Compound	Symmetry	System	Method	Result
scandium rhodium boride (Sc2RhB6)	Pbam	(041) surface, outermost layer B, subsurface RhB2	DFT (r2SCAN)	outer atoms move out from slab middle (B) -0.15 Å
ferroelectric SBT (110)	-	outermost layer O, subsurface BiO and TaO	DFT (r2SCAN)	outer atoms move out from slab middle (O) -0.32 Å
magnesium vanadium oxide (MgV3O7)	Pnma	(100) surface, outermost layer Mg, subsurface 2 O, O and 2 V	r2SCAN+U	outer atoms move out from slab middle (Mg) -0.70 Å
hafnium titanium oxide (Hf3TiO8)	P-1	(10-2) surface, outermost layer 5 O, subsurface Hf2O	DFT (r2SCAN)	outer atoms move out from slab middle (O) -0.09 Å
calcium silver silicide (Ca2AgSi3)	Fmmm	(111) surface, outermost layer AgSi, subsurface 2 Ca	DFT (r2SCAN)	outer atoms move out from slab middle (Si) 0.07 Å; outer atoms move out from slab middle (Ag) -0.24 Å
iron aluminum boride (Fe3Al2B2)	P2/m	(100) surface, outermost layer Al, subsurface Fe and FeAlB	DFT (r2SCAN)	outer atoms move out from slab middle (Al) -0.11 Å
ZnSiAsP (011)	I212121	outermost layer half a layer of As, subsurface Zn	DFT (r2SCAN)	outer atoms move out from slab middle (As) -0.23 Å
ScTi2Sn intermetallic	Cmcm	(001) surface, outermost layer ScTi2Sn, subsurface ScTi2Sn	DFT (r2SCAN)	outer atoms move out from slab middle (Sc) -0.09 Å; outer atoms move out from slab middle (Ti) -0.20 Å; outer atoms move out from slab middle (Sn) 0.12 Å
C4H6MnO6 (001)	P212121	outermost layer H (out of H3O2), subsurface H2O2 (out of H3O2) and MnO	r2SCAN+U+rVV10	outer atoms move out from slab middle (H) -0.17 Å
titanium iridium silicide (TiIrSi)	Pnma	(100) surface, outermost layer Ti, subsurface Ir	DFT (r2SCAN)	outer atoms move out from slab middle (Ti) -0.30 Å
scandium digermanide (001)	Cmcm	outermost layer ScGe2, subsurface ScGe2	DFT (r2SCAN)	outer atoms move out from slab middle (Sc) 0.03 Å
CaIn2	P63/mmc	(0001) surface, ending in half a plane of Ca over In	DFT (r2SCAN)	outer atoms move out from slab middle (Ca) -0.27 Å